Within r2SCAN molecular dynamics, one impact of a neutral 15 eV Ar atom on initially bare W(110), after adding 14.2 F per nm² (incident along the normal, on a line that passes 1.68 Å from F 1.6 Å above the top and 1.37 Å from F 1.3 Å above the top, slab at 0 K, depths below the host's highest atom, negative above it) (remark: one trajectory, not a mean) is found to have a slab KE at t = 1.3 fs of 0.00 eV, a slab KE at t = 8.9 fs of 0.00 eV, a slab KE at t = 16.6 fs of 0.04 eV, a slab KE at t = 26.2 fs of 1.53 eV, a slab KE at t = 40.2 fs of 3.65 eV and a slab KE at t = 57.2 fs of 5.80 eV.
One impact of a neutral 50 eV Ar atom on reconstructed β-Si$_3$N$_4$(0001) surface, free of adsorbates (θ = 75°, impact parameters 1.55 Å to N at 0.5 Å below the top and 1.64 Å to Si at 0.9 Å below the top, T = 0 K, depth z positive into the slab from the highest host atom, z < 0 above it) was studied in r2SCAN molecular dynamics (remark: one trajectory, not a mean), where its slab KE at t = 25.9 fs equals 0.00 eV, its slab KE at t = 30.1 fs equals 0.00 eV, its slab KE at t = 52 fs equals 1.43 eV, its slab KE at t = 74 fs equals 4.45 eV, its slab KE at t = 97.4 fs equals 3.40 eV and its slab KE at t = 125.3 fs equals 4.31 eV.
One impact of a neutral 50 eV Ar atom on clean Ge(100)-p(2×2) with buckled dimers (along the normal, straight-in line passing 0.78 Å from Ge (z = −3.0 Å) and 1.28 Å from Ge (z = −4.4 Å), z from the top, slab at 0 K, depth convention positive below the host's highest atom) was studied in r2SCAN molecular dynamics (remark: one trajectory, not a mean), where its slab KE at t = 0.8 fs equals 0.00 eV, its slab KE at t = 5 fs equals 0.00 eV, its slab KE at t = 9.2 fs equals 0.00 eV, its slab KE at t = 13.4 fs equals 0.00 eV, its slab KE at t = 17.6 fs equals 0.01 eV and its slab KE at t = 22 fs equals 0.10 eV.
One impact of a neutral 50 eV Ar atom on initially bare Si(100), with buckled dimers (p(2×2)), after adding 13.5 F per nm² (incident at 55° from the normal, on a line that passes 1.98 Å from F 1.0 Å above the top and 0.81 Å from F 0.9 Å above the top, slab at 0 K, depths below the host's highest atom, negative above it) was studied in r2SCAN molecular dynamics (remark: one trajectory, not a mean), where its slab KE at t = 162.8 fs equals 10.95 eV and its slab KE at t = 538.4 fs equals 5.76 eV.
Within r2SCAN molecular dynamics, one impact of a neutral 25 eV Ar atom on rearranged form of amorphous Al2O3 with F (incident along the normal, on a line that passes 1.32 Å from F 0.7 Å above the top and 1.45 Å from Al 0.5 Å below the top, slab at 0 K, depths below the host's highest atom, negative above it) (remark: one trajectory, not a mean; a learned potential made the glass) is found to have a slab KE at t = 1.2 fs of 0.00 eV, a slab KE at t = 7.1 fs of 0.00 eV, a slab KE at t = 13 fs of 0.04 eV, a slab KE at t = 19 fs of 0.93 eV, a slab KE at t = 25.5 fs of 4.48 eV and a slab KE at t = 32.5 fs of 6.14 eV.
One impact of a neutral 50 eV Ar atom on bare Cu(100) (incident along the normal, on a line that passes 0.95 Å from Cu at the top and 1.75 Å from Cu at the top, slab at 0 K, depths below the host's highest atom, negative above it) was studied in r2SCAN molecular dynamics (remark: one trajectory, not a mean), where its slab KE at t = 0.8 fs equals 0.00 eV, its slab KE at t = 5 fs equals 0.00 eV, its slab KE at t = 9.2 fs equals 0.00 eV, its slab KE at t = 13.4 fs equals 0.00 eV, its slab KE at t = 17.7 fs equals 0.16 eV and its slab KE at t = 21.7 fs equals 4.60 eV.
Within r2SCAN molecular dynamics, one impact of a neutral 25 eV Ar atom on fluorinated monoclinic HfO2(-111), with 18.3 F per nm², after 2.3 exchanges per nm² of O for 2 F (incident along the normal, on a line that passes 1.32 Å from F 1.0 Å above the top and 0.56 Å from Hf 0.5 Å below the top, slab at 0 K, depths below the host's highest atom, negative above it) (remark: the total energy wasn't well conserved; one trajectory, not a mean) is found to have a slab KE at t = 1.2 fs of 0.00 eV, a slab KE at t = 7.1 fs of 0.00 eV, a slab KE at t = 13 fs of 0.04 eV, a slab KE at t = 19 fs of 1.01 eV, a slab KE at t = 26.9 fs of 5.38 eV and a slab KE at t = 32.9 fs of 7.24 eV.
One impact of a neutral 25 eV Ar atom on α-cristobalite SiO2(101) with 4.9 single silanols per nm², after adding 2.5 HCl per nm² (incident along the normal, aimed at a point 0.1 Å from the highest Si atom, on a line that passes 1.16 Å from H 0.5 Å above the top and 0.81 Å from O 0.1 Å below the top, slab at 0 K, depths below the host's highest atom, negative above it) was studied in r2SCAN molecular dynamics (remark: the total energy wasn't well conserved; one trajectory, not a mean), where its slab KE at t = 34.6 fs equals 11.01 eV, its slab KE at t = 44.6 fs equals 10.40 eV, its slab KE at t = 97.8 fs equals 7.65 eV, its slab KE at t = 158 fs equals 8.59 eV, its slab KE at t = 242.2 fs equals 6.52 eV and its slab KE at t = 305.1 fs equals 6.04 eV.
Within r2SCAN molecular dynamics, one impact of a neutral 25 eV Xe atom on monolayer of WSe2 (incident along the normal, aimed at a point 0.1 Å from the highest W atom, on a line that passes 1.84 Å from Se at the top and 1.87 Å from Se at the top, slab at 0 K, depths below the host's highest atom, negative above it) (remark: one trajectory, not a mean) is found to have a slab KE at t = 318.3 fs of 8.20 eV and a slab KE at t = 360.3 fs of 6.38 eV.